DFT results

rock-salt tin monotelluride in Fm3̄m, neutral Sn_{Te} center, 32-atom simulation cell, Te-rich chemical potentials by SevenNet-0 (machine-learned potential) -> energy of formation 1.5 eV
CsCl-type RbI in Pm-3m, Te substituting for I, 1 in 16 by PBE -> total magnetization of the cell 1 μB, maximum local spin moment 0.305 μB
rutile-type iridium dioxide by optB88-vdW -> near-Fermi-level density of states (DOS, window half-width ≈ 0.4 eV) 0.488 states/eV per atom
thallium tantalum sulfide TlTaS₃ in Pnma, (010) surface, slab thickness = 7.1 Å by LAK -> conduction band minimum below the vacuum level 3.9 eV
nickel thiogallate in C2/m, neutral V_{Ga} center, 28-atom simulation cell, with respect to the elemental phases by rev-vdW-DF2 (remark: doubtful) -> energy of formation 2.3 eV
WMoSe₂Te₂, two-dimensional structure by r2SCAN (remark: doubtful) -> valence band maximum below the vacuum level 5.6 eV
aluminium sulphide in R3̄c, (101̄1) surface, slab thickness = 7.5 Å by PBE -> E_surf 0.1 J/m^2
Sn₃Si₂CGe₄ in Imm2 by r2SCAN (remark: doubtful: it includes the strain energy of another functional's geometry) -> formation energy per atom 0.2 eV atom⁻¹
gallium aluminum hydride GaAl₂H₉ in P3̄m1 by r2SCAN -> near-Fermi-level density of states (DOS, window half-width ≈ 0.4 eV) 0.024 states/eV per atom
hafnium tantalum niobium carbide HfTaNbC₃ in P3m1, Na_{Hf} center, 1 in every 4 substituted by PBE -> cell parameter a 3.201 Å, cell parameter along the c axis 7.889 Å, ⟨d⟩ from the doped site to its 6 NNs 2.376 Å, change in cell volume per atom 0.281 %
SrCaScVO₆ in I4̄ by PBEsol -> volumetric mass density 4.537 g/cm3, average nearest-neighbour interatomic distance 2.016 Å, cell parameter a 5.441 Å, cell parameter along the c axis 7.900 Å, average bond length from Sr to its 12 closest atoms 2.762 Å, average bond length from Ca to its 12 closest atoms 2.753 Å
rock-salt AlAs in Fm-3m, Se substituting for As, 1 in 27 by PBEsol (remark: doubtful) -> near-Fermi-level density of states (DOS, window half-width ≈ 0.4 eV) 0.314 states/eV per atom
iron aluminum fluoride FeAlF₅ in Immm by RPBE -> net magnetization 0.6 μB per atom
gallium aluminum arsenide Ga₂AlAs₃ in P3m1, (112̄0) surface, slab thickness = 6.0 Å by LDA -> conduction band minimum below the vacuum level 5.0 eV
Ca2NCl in P-3m1, (11-20) surface, 5.4 Å film by HSE06@PBE -> calculated E_gap 1.3 eV
ScSi2TaO8 in I-4m2, In substituting for Si (site 1 of 2), 1 in 6 by r2SCAN -> cell parameter a 6.510 Å, cell parameter along the c axis 6.213 Å, ⟨d⟩ from the doped site to its 4 NNs 1.956 Å, change in cell volume per atom 5.533 %
ZrO2 in Pca21, (100) surface, 5.3 Å film by LDA -> conduction band minimum below the vacuum level 4.1 eV; vs observed: ZrO2 (phase not stated): electron affinity = 2.5 eV
HfZrCN in P3m1 by PBE -> near-Fermi-level density of states (DOS, window half-width ≈ 0.4 eV) 0.306 states/eV per atom
Ga₂AlPAs₂ in Pm by revPBE -> calculated E_gap 1.2 eV
Sc5AlN6 in C2/m, (100) surface, 13.2 Å film by HSE06+D3(BJ) -> conduction band minimum below the vacuum level 2.7 eV
ordered Ga₀.₇₅Al₀.₂₅P in Amm2, neutral V_{P} center (next to 4 Ga), 32-atom simulation cell, with respect to the elemental phases by PET-OMat-S (machine-learned potential) -> energy of formation 3.1 eV
TiSn2S6 in C2/m, sheet, 2 layers by PBE+D3(BJ) -> conduction band minimum below the vacuum level 5.9 eV
ordered Zr₀.₅Ti₀.₅C in R3̄m, W_{Ti} center, with 25% tungsten by MS2 -> near-Fermi-level density of states (DOS, window half-width ≈ 0.4 eV) 0.240 states/eV per atom
hafnium zirconium niobium oxide HfZrNb₂O₈ in P422, neutral Hf_{Nb} center, calculated in a cell of 24 atoms by AM05 (remark: doubtful) -> near-Fermi-level density of states (DOS, window half-width ≈ 0.4 eV) 0.441 states/eV per atom